At the r2SCAN on HSE06 geometries level, a nitrogen-on-silicon antisite defect in β-trisilicon tetranitride (charge +2, spin 1/2, about Cs symmetry, nucleus: N with 3 Si at 1.72 to 1.73 Å, 2.8 Å from the atom with the most spin, mean of 2 alike) shows a ¹⁴N quadrupole coupling constant e²qQ/h of -2.19 MHz and a spin-up minus spin-down electron count in the atom's Voronoi cell of 0.018 electrons.